Calculated properties

| Crystal | Space group | Case | Method | Remark | Difference in adsorption energies (H minus N) at the r²SCAN level [eV] |
|---|---|---|---|---|---|
| C40 niobium disilicide | P6222, No. 180 | slab: large | r2SCAN | +1.10 eV and +0.81 eV on other faces | 1.55 |